According to DFT (r2SCAN), NbCo3 intermetallic (P6_3/mmc, hexagonal) has a magnitude of CQ(Co) of 42.9 MHz and a position of the highest-frequency peak in the cobalt NQR spectrum of 9.04 MHz.
At the DFT (r2SCAN) level, SrNi2AsN (Cmcm, orthorhombic) shows a magnitude of CQ(Ni) of 9.27 MHz, a position of the highest-frequency peak in the nickel NQR spectrum of 5.00 MHz, a Vzz(As) of -3.29 ×10²¹ V/m², an arsenic electric field gradient (EFG) asymmetry parameter of 0.78, a magnitude of CQ(As) of 24.7 MHz and a position of the highest-frequency peak in the arsenic NQR spectrum of 13.5 MHz.
According to DFT (r2SCAN), the strontium zirconium tantalum oxide Sr2ZrTaO6 (C2/m, monoclinic) has a magnitude of CQ(Zr) of 4.66 MHz, a position of the highest-frequency peak in the zirconium NQR spectrum of 1.33 MHz, a Vzz(Ta) of -1.72 ×10²¹ V/m², a tantalum electric field gradient (EFG) asymmetry parameter of 0.61, a magnitude of CQ(Ta) of 132 MHz and a position of the highest-frequency peak in the tantalum NQR spectrum of 27.2 MHz.
According to DFT (r2SCAN), La3Pd6Ag2 intermetallic (Im-3m, cubic) has a magnitude of CQ(Pd) of 201 MHz, a position of the highest-frequency peak in the palladium NQR spectrum of 53.5 MHz, a Vzz(Ag) of 16.5 ×10²¹ V/m² and a silver electric field gradient (EFG) asymmetry parameter of 0.00.
According to r2SCAN+rVV10, the cesium scandium uranium selenide CsScUSe5 (Cmcm, orthorhombic) has a magnitude of CQ(Sc) of 10.0 MHz and a position of the highest-frequency peak in the scandium NQR spectrum of 2.11 MHz.
According to r2SCAN+U+rVV10, RbAg2MnBr6 (P1) has a magnitude of CQ(Mn) of 26.0 MHz and a position of the highest-frequency peak in the manganese NQR spectrum of 7.71 MHz.
According to DFT (r2SCAN), Bi3O3(AsO4) (R3m) has a magnitude of CQ(As) of 4.21 MHz and a position of the highest-frequency peak in the arsenic NQR spectrum of 2.11 MHz.
According to DFT (r2SCAN), CaMnNiGe2 (I-4m2) has a magnitude of CQ(Mn) of 6.94 MHz, a position of the highest-frequency peak in the manganese NQR spectrum of 1.93 MHz, a Vzz(Ni) of 1.13 ×10²¹ V/m², a nickel electric field gradient (EFG) asymmetry parameter of 0.80, a magnitude of CQ(Ni) of 4.42 MHz and a position of the highest-frequency peak in the nickel NQR spectrum of 2.43 MHz.
According to DFT (r2SCAN), NaHfO(AsO4) (C2/c) has a magnitude of CQ(Hf) of 4037 MHz, a position of the highest-frequency peak in the hafnium NQR spectrum of 862 MHz, a Vzz(As) of -1.68 ×10²¹ V/m², an arsenic electric field gradient (EFG) asymmetry parameter of 0.42, a magnitude of CQ(As) of 12.7 MHz and a position of the highest-frequency peak in the arsenic NQR spectrum of 6.52 MHz.
According to r2SCAN+rVV10, NbO(N2H6)F5·H2O (Pnma, orthorhombic) has a magnitude of CQ(Nb) of 18.7 MHz and a position of the highest-frequency peak in the niobium NQR spectrum of 2.96 MHz.
At the DFT (r2SCAN) level, GaAsO3 (Cm, monoclinic) shows a magnitude of CQ(As) of 215 MHz and a position of the highest-frequency peak in the arsenic NQR spectrum of 108 MHz.
According to r2SCAN+rVV10, Ba2HOBr (Cmme, orthorhombic) has a magnitude of CQ(O) of 0.647 MHz, a position of the highest-frequency peak in the oxygen NQR spectrum of 0.174 MHz, a Vzz(H) of -0.034 ×10²¹ V/m², a hydrogen electric field gradient (EFG) asymmetry parameter of 0.54, a magnitude of CQ(H) of 0.0024 MHz and a position of the highest-frequency peak in the hydrogen NQR spectrum of 0.0021 MHz.
At the DFT (r2SCAN) level, CsLa(SeO4)2 (P-3, trigonal) shows a magnitude of CQ(La) of 39.2 MHz, a position of the highest-frequency peak in the lanthanum NQR spectrum of 8.41 MHz, a Vzz(Se) of -6.05 ×10²¹ V/m² and a selenium electric field gradient (EFG) asymmetry parameter of 0.00.
According to DFT (r2SCAN), trisodium trithioarsenite (Na3AsS3) (P2_13, cubic) has a magnitude of CQ(S) of 27.1 MHz and a position of the highest-frequency peak in the sulfur NQR spectrum of 13.6 MHz.
At the r2SCAN+rVV10 level, ZrVAt6 (P-31m, trigonal) shows a magnitude of CQ(V) of 0.595 MHz, a position of the highest-frequency peak in the vanadium NQR spectrum of 0.127 MHz, a Vzz(At) of -56.6 ×10²¹ V/m² and an astatine electric field gradient (EFG) asymmetry parameter of 0.60.
According to DFT (r2SCAN), the calcium nickel palladium germanide Ca2NiPd4Ge3 (P-4m2, tetragonal) has a magnitude of CQ(Ni) of 5.78 MHz and a position of the highest-frequency peak in the nickel NQR spectrum of 2.89 MHz.
At the DFT (r2SCAN) level, Zn4GaAl4 (I4/mmm) shows a magnitude of CQ(Ga) of 9.72 MHz, a position of the highest-frequency peak in the gallium NQR spectrum of 4.86 MHz, a Vzz(Al) of -0.43 ×10²¹ V/m², an aluminum electric field gradient (EFG) asymmetry parameter of 0.14, a magnitude of CQ(Al) of 1.51 MHz and a position of the highest-frequency peak in the aluminum NQR spectrum of 0.452 MHz.
At the r2SCAN+rVV10 level, Bi2ScS4Br (C2/m, monoclinic) shows a magnitude of CQ(Sc) of 6.53 MHz, a position of the highest-frequency peak in the scandium NQR spectrum of 1.29 MHz, a Vzz(Br) of -17.3 ×10²¹ V/m², a bromine electric field gradient (EFG) asymmetry parameter of 0.79, a magnitude of CQ(Br) of 129 MHz and a position of the highest-frequency peak in the bromine NQR spectrum of 70.9 MHz.
According to DFT (r2SCAN), TaMn2Pt intermetallic (P4/mmm, tetragonal) has a magnitude of CQ(Mn) of 10.2 MHz and a position of the highest-frequency peak in the manganese NQR spectrum of 3.07 MHz.
At the DFT (r2SCAN) level, the lanthanum magnesium zirconium oxide La2MgZrO (P4/mmm, tetragonal) shows a magnitude of CQ(Mg) of 2.25 MHz, a position of the highest-frequency peak in the magnesium NQR spectrum of 0.675 MHz, a Vzz(Zr) of -17.0 ×10²¹ V/m², a zirconium electric field gradient (EFG) asymmetry parameter of 0.00, a magnitude of CQ(Zr) of 72.3 MHz and a position of the highest-frequency peak in the zirconium NQR spectrum of 21.7 MHz.
At the r2SCAN+U+rVV10 level, the cesium magnesium chromium chloride CsMgCrCl6 (P312, trigonal) shows a magnitude of CQ(Mg) of 0.966 MHz, a position of the highest-frequency peak in the magnesium NQR spectrum of 0.290 MHz, a Vzz(Cr) of 0.093 ×10²¹ V/m², a chromium electric field gradient (EFG) asymmetry parameter of 0.00, a magnitude of CQ(Cr) of 0.339 MHz and a position of the highest-frequency peak in the chromium NQR spectrum of 0.169 MHz.
At the DFT (r2SCAN) level, SrNiPdZn intermetallic (R3m, rhombohedral) shows a magnitude of CQ(Ni) of 12.1 MHz, a position of the highest-frequency peak in the nickel NQR spectrum of 6.07 MHz, a Vzz(Pd) of 9.45 ×10²¹ V/m², a palladium electric field gradient (EFG) asymmetry parameter of 0.00, a magnitude of CQ(Pd) of 151 MHz and a position of the highest-frequency peak in the palladium NQR spectrum of 45.2 MHz.
At the DFT (r2SCAN) level, MgPdZn intermetallic (Imma, orthorhombic) shows a magnitude of CQ(Pd) of 180 MHz, a position of the highest-frequency peak in the palladium NQR spectrum of 53.8 MHz, a Vzz(Zn) of -7.80 ×10²¹ V/m², a zinc electric field gradient (EFG) asymmetry parameter of 0.61, a magnitude of CQ(Zn) of 23.0 MHz and a position of the highest-frequency peak in the zinc NQR spectrum of 6.49 MHz.
At the DFT (r2SCAN) level, the titanium copper antimonide Ti6CuSb2 (P-62m, hexagonal) shows a magnitude of CQ(Sb) of 83.0 MHz and a position of the highest-frequency peak in the antimony NQR spectrum of 24.9 MHz.
At the DFT (r2SCAN) level, La2Y3Co2 intermetallic (C2/m, monoclinic) shows a magnitude of CQ(Co) of 88.6 MHz and a position of the highest-frequency peak in the cobalt NQR spectrum of 19.0 MHz.
According to r2SCAN+rVV10, the nickel cobalt selenide Ni2CoSe6 (C2/m, monoclinic) has a magnitude of CQ(Co) of 28.5 MHz and a position of the highest-frequency peak in the cobalt NQR spectrum of 6.09 MHz.
At the r2SCAN+rVV10 level, Na2MgZr2Se6 (C2/m) shows a magnitude of CQ(Mg) of 1.42 MHz, a position of the highest-frequency peak in the magnesium NQR spectrum of 0.415 MHz, a Vzz(Zr) of -1.03 ×10²¹ V/m², a zirconium electric field gradient (EFG) asymmetry parameter of 0.36, a magnitude of CQ(Zr) of 4.36 MHz and a position of the highest-frequency peak in the zirconium NQR spectrum of 1.28 MHz.
According to r2SCAN+rVV10, the manganese titanium sulfide MnTiS4 (P2/m, monoclinic) has a magnitude of CQ(Ti) of 8.96 MHz and a position of the highest-frequency peak in the titanium NQR spectrum of 1.92 MHz.
According to r2SCAN+rVV10, BaLaAu2Sb2 (P63/mmc) has a magnitude of CQ(La) of 23.9 MHz, a position of the highest-frequency peak in the lanthanum NQR spectrum of 5.13 MHz, a Vzz(Sb) of -19.4 ×10²¹ V/m², an antimony electric field gradient (EFG) asymmetry parameter of 0.00, a magnitude of CQ(Sb) of 255 MHz and a position of the highest-frequency peak in the antimony NQR spectrum of 76.5 MHz.
At the DFT (r2SCAN) level, Zr3Ir2In3 intermetallic (P-62m, hexagonal) shows a magnitude of CQ(In) of 178 MHz and a position of the highest-frequency peak in the indium NQR spectrum of 29.1 MHz.
According to DFT (r2SCAN), MgRu2Si (Cmcm) has a magnitude of CQ(Ru) of 13.3 MHz, a position of the highest-frequency peak in the ruthenium NQR spectrum of 3.94 MHz, a Vzz(Si) of -3.33 ×10²¹ V/m² and a silicon electric field gradient (EFG) asymmetry parameter of 0.94.
At the DFT (r2SCAN) level, MnPd4Au4 intermetallic (I4/mmm, tetragonal) shows a magnitude of CQ(Pd) of 36.7 MHz and a position of the highest-frequency peak in the palladium NQR spectrum of 10.6 MHz.